DFT results

We ran B3LYP-D4/C-PCM on the third intermediate in the aqueous cleavage of the Si-N bond of Si(NH2)(OH)2-N(SiH3)2 (a cluster model of silicon nitride) by F⁻ with NH4⁺ (3 further explicit waters, etchant at 1 mol/L, its parts already together, associative path; at this point: adduct) and found that its Si-N distance (bond to the leaving group) is 2.015 Å, its Si-F distance (new bond) is 1.734 Å and its angle between the new bond and the bond to the leaving group is 88 degrees.
We ran r²SCAN molecular dynamics on a recoiling O atom in InGaZnO4 (layered, Ga/Zn-ordered structure, axes b < a < c, bonded to 2 Ga and 2 Zn, 182-atom cell at 0 K, kicked along [1 -0.3 -0.75], 42° from pointing at a bonded neighbour, on a line that passes 0.3 Å from the O atom 2.6 Å ahead, one trajectory after a recoil of 24.8 eV) (remark: may be off, as a trajectory didn't conserve energy well) and found that its distance of the struck atom from its site (at 311.69 fs) is 0.23 Å and its distance of the struck atom from its site (at 469.18 fs) is 0.22 Å.
We ran LAK on r²SCAN geometries on an In atom (with a share of the trapped electrons; neighbours O at 2.10, 2.17 and 2.21 Å; nearest metal In at 2.82 Å; 3.06 Å from the defect) at interstitial H (charge -1; as a hydroxyl; nearest metals In at 2.6 Å, In at 2.8 Å, In at 2.8 Å, In at 2.8 Å and In at 2.8 Å) in amorphous In-Zn oxide (In:Zn = 5:1) (remark: such values missed their lab check, which had only other elements; a learned potential made the glass; it may ionize in a larger cell; metals trap two of the electrons, and in HSE06 such forms are almost never as stable as charge +1; includes a lasting rearrangement of the glass; the sign means little, as η is near 1) and found that its quadrupole coupling C_Q of ¹¹⁵In is -390 MHz and its field-gradient asymmetry η is 0.99.
We ran HSE06 ΔSCF on r²SCAN+rVV10 geometries on an O atom (in C7H12HfNO; bonded to H and Hf, and to Hf of the surface) of the adsorbed product of the step O-Hf(C5H5)(NMe2)2* + H2O → O-Hf(C5H5)(NMe2)(OH)* + HNMe2 (earlier: HfCp(NMe2)3 binds at O-H and loses NMe2 as HNMe2) on amorphous HfO2 with 6.7 OH per nm² (coverage 0.84 per nm²) (remark: its lab check passed, but had no case like this; one small patch, and a learned potential made the glass; the product may have lower forms) and found that its core-level O 1s binding energy (from the vacuum level of the adsorbate-free surface, calibrated to one measured line) is 536.36 eV and its core-level O 1s binding-energy shift (relative to the substrate's own line) is 2.01 eV.
We ran rev-vdW-DF2 on Ti diffusion along the coincidence interface of Ru(0001) with two sheets of graphene (matched at 13:16 surface cells, rotated by 13.9°, graphene strained by -1% and -1%) (remark: the same calculation in r2SCAN missed its lab check; an idealized interface) and found that its energy of the substitutional Ti above the most stable state of Ti there is 0.00 eV and its energy of the pair of substitutional Ti and a vacancy on Ru sites above the most stable state of Ti there is 1.06 eV.
When Co on Ga's site in wurtzite GaN (space group P63mc) (charge +2, no free-carrier scattering, 1e20 defects/cm³, averaged over directions) is calculated with PBEsol (partly with r²SCAN force constants) + T-matrix and Boltzmann transport (remark: the same calculation in r2SCAN missed its lab check on dopants that give free carriers; the change in the bonds probably reaches beyond the atoms calculated; from a small supercell, whose images affect the defect strongly), the lattice thermal conductivity at 300 K (with only the defect's mass change) is 214 W/(m K).
We ran r²SCAN molecular dynamics on one impact of a neutral 25 eV Ar atom on α-quartz SiO2(0001) with 9.7 geminal silanols per nm² (incident along the normal, aimed at a point 0.1 Å from the highest Si atom, on a line that passes 1.36 Å from O at the top and 1.42 Å from O 0.2 Å below the top, slab at 0 K, depths below the host's highest atom, negative above it) (remark: the total energy wasn't well conserved; one trajectory, not a mean) and found that its kinetic energy of the projectile (at 60.6 fs) is 1.21 eV, its kinetic energy of the projectile (at 84.6 fs) is 1.33 eV, its kinetic energy of the projectile (at 108.6 fs) is 1.34 eV, its kinetic energy of the projectile (at 132.6 fs) is 1.34 eV and its kinetic energy of the projectile (at 156.2 fs) is 1.34 eV.
We ran HSE06 ΔSCF on r²SCAN geometries on a Ga atom (with a share of the trapped electrons; neighbours O at 1.87, 1.94 and 1.95 Å; nearest metal Zn at 2.33 Å; 5.92 Å from the defect) at interstitial H (charge -1; as a hydroxyl; nearest metals Zn at 2.3 Å, Ga at 2.4 Å, Zn at 2.9 Å, Ga at 2.9 Å and Ga at 3.1 Å) in amorphous Ga-Zn oxide (Ga:Zn = 2:1) (remark: not checked against measurements; a learned potential made the glass; metals trap two of the electrons; includes a lasting rearrangement of the glass; without the cell's charged background, about 0.2 eV higher per unit of positive charge) and found that its core-level Ga 2p binding-energy shift (relative to its element's mean in the defect-free film) is -1.06 eV.
We ran transition-state theory on r²SCAN+rVV10 on a single Co adatom on monolayer h-BN under 1.5% of biaxial tension (remark: this method missed its lab check on barriers) and found that its rate per path of hopping in the easiest direction (25 °C) is 1.3e+10 s⁻¹, its rate per path of hopping in the easiest direction (100 °C) is 4e+10 s⁻¹ and its rate per path of hopping in the easiest direction (250 °C) is 1.4e+11 s⁻¹.
We ran r²SCAN with a full core hole on an O atom (neighbours Ga at 1.88 Å (which has 5 O), In at 2.11 Å (6 O), In at 2.14 Å (6 O), In at 2.43 Å (6 O)) in amorphous In-Ga-O with In:Ga = 1:2 (defect-free, quenched sample 4, 1 eV broadening, energy scale calibrated to ZnO's measured peak) (remark: not checked against measurements; a learned potential made the glass) and found that its peak cross-section of the O K-edge absorption (1st of 4 peaks) is 1.26 Mb, its peak cross-section of the O K-edge absorption (2nd of 4 peaks) is 0.80 Mb, its peak cross-section of the O K-edge absorption (3rd of 4 peaks) is 0.68 Mb and its peak cross-section of the O K-edge absorption (4th of 4 peaks) is 0.45 Mb.
When diffusion of the interstitial B along the (114)[1-10] symmetric tilt grain boundary in C11b MoSi2 is calculated with PBEsol (remark: not checked against measurements), the migration barrier (along [22-1]) is 1.90 eV.
When a Zn atom (bonded to 4 O at 1.96 to 2.06 Å) in amorphous In-Zn-O with In:Zn = 2:1 (defect-free, quenched sample 6) is calculated with r²SCAN with semicore states (remark: such values missed their lab check; a learned potential made the glass), the quadrupole coupling C_Q of ⁶⁷Zn is -15.9 MHz.
When the first intermediate in the aqueous cleavage of the Si-Si bond of SiH(OSiH3)2-SiH3 (a cluster model of silicon's native oxide) by F⁻ with NH4⁺ (3 further explicit waters, etchant at 1 mol/L, its parts already together, associative path; at this point: adduct) is calculated with B3LYP-D4/C-PCM, the Si-Si distance (bond to the leaving group) is 2.355 Å, the Si-F distance (new bond) is 1.797 Å and the angle between the new bond and the bond to the leaving group is 88 degrees.
When the reaction SiH3N(C(CH3)(NCH3))(CH3)* → SiH2N(C(CH3)(NCH3))(CH3)* + H* on Ni/Si-terminated NiSi(010) (axes b < a < c) is calculated with RPBE//rev-vdW-DF2 (remark: it probably has a faster way to split), the activation barrier from the adsorbed reactant is 0.47 eV and the energy of the transition state relative to the gas-phase reactant is -0.04 eV.
When (Ca, Zr) co-doped layered hexagonal GaN with 8.33% Ca and 8.33% Zr on the cation sites, layers held flat (clamped to the wurtzite phase's (0001) plane at -2% biaxial strain, one quasi-random Ga40Ca4Zr4N48 cell) is calculated with LDA (remark: not checked against measurements), the energy relative to the wurtzite film is 528.0 meV per formula unit.
We ran PBEsol on the band of the antisymmetric Si-N stretch of NH bonded to two Si (one mode per cell) at the reacting site after the step N-H* + Si(nPr)(OMe)3 → N-Si(nPr)(OMe)2* + MeOH on β-Si3N4(0001) with 6.0 NH2/nm² and 6.0 NH/nm² (1.5 nm² cell) (remark: not checked against measurements; the product may have lower forms) and found that its infrared intensity (per cell, field normal to the surface) is 73 km/mol.
We ran RPBE on r²SCAN geometries on Rh_i in TiAlN2 (space group I41/amd) (an ordered alloy) (remark: not checked against measurements) and found that its solution energy (against bulk Rh) is 7.64 eV.
When interstitial rhenium diffusion in WN (space group Pm-3m) is calculated with r2SCAN, the Bader charge of Re (at the transition state) is 0.83 e, the magnetic moment of Re (at the transition state) is 0 μB, the relaxation volume (at the transition state) is 12.8 Å³, the shortest Re-N distance (at the transition state) is 2.10 Å and the shortest Re-W distance (at the transition state) is 2.66 Å.
When fluorine trapped by the nitrogen vacancy in Nb2N (space group P-31m) (the lowest of the inequivalent N sites, F next to 6 Nb) is calculated with RPBE on rescaled r²SCAN geometries (remark: not checked against measurements), the binding energy of interstitial F to the vacancy (positive if they attract, without zero-point energy) is 0.99 eV and the binding energy of interstitial F to the vacancy (positive if they attract, with zero-point energy from r2SCAN) is 1.02 eV.
We ran rev-vdW-DF2 on Pt_5 on bare wz-ZnO(10-10) (lowest form found, unreacted with the surface) (remark: the same calculation in r2SCAN+rVV10 missed its lab check; the intact adatom is only metastable; rests on an intact structure that is metastable against reacting with the surface) and found that its energy to detach one atom as an isolated adatom is 2.00 eV.
We ran HSE06 ΔSCF on r²SCAN+rVV10 geometries on a surface Ga atom (bonded to 3 As, and to O of the adsorbate; 0.3 Å below the adsorbate-free surface's top heavy atom) beside intact adsorbed AlMe2(OiPr) on bare GaAs (110) substrate (coverage 0.74 per nm²) (remark: its lab check passed, but had no case like this; its calibration, in a metal, may not carry over) and found that its core-level Ga 2p3/2 binding energy (from the vacuum level of the adsorbate-free surface, calibrated to one measured line) is 1121.88 eV.
We ran r2SCAN on a Zn atom (bonded to 4 O; 3.85 Å from the defect) at interstitial H (charge -1; as a hydroxyl; nearest metals In at 2.3 Å, Zn at 2.5 Å, In at 2.5 Å, In at 2.7 Å and Zn at 3.0 Å) in amorphous 5:1:3 indium-gallium-zinc oxide (remark: such values missed their lab check; a learned potential made the glass; metals trap two of the electrons, and in HSE06 such forms are almost never as stable as charge +1; includes a lasting rearrangement of the glass) and found that its quadrupole coupling C_Q of ⁶⁷Zn is 20.6 MHz and its field-gradient asymmetry η is 0.48.
When the etch reaction LaF3(s) + 2 NH3(g) → LaF(NH2)2(g) + 2 HF(g) of bulk LaF3 (space group P-3c1) is calculated with r²SCAN+rVV10, the overall reaction energy per atom removed is 7.73 eV.
When the (Sr_Zr–N_O) defect complex in monoclinic ZrO2 (charge +2, spin 1/2, on the O site with 3 Zr at a mean 2.09 Å, about C1 symmetry, nucleus: Zr with 7 O at 2.01 to 2.35 Å, 3.15 Å from the atom with the most spin) is calculated with DD-PBE0 on HSE06 geometries (remark: the isotropic part is numerically unsure by about 3 MHz; the isotropic part lacks core polarization), the isotropic ⁹¹Zr hyperfine coupling a is -14.1 MHz.